Computed values

Cl3 Fr1 Mn1 (P63/mmc) was studied in r2SCAN+U+rVV10, where its number of 3d electrons per manganese atom in filled states equals 5.2, its VBM-referenced center of mass of the occupied Mn 3d partial DOS equals -2.66 eV, its number of 3p electrons per chlorine atom in filled states equals 5.7 and its VBM-referenced center of mass of the occupied Cl 3p partial DOS equals -2.11 eV.
Within r²SCAN, skutterudite Co2Ge3Te3 (R-3) is found to have a number of 5s electrons per tellurium atom in filled states of 1.8, a VBM-referenced center of mass of the occupied Te 5s partial DOS of -11.60 eV, a number of 5p electrons per tellurium atom in filled states of 4.1 and a VBM-referenced center of mass of the occupied Te 5p partial DOS of -3.38 eV.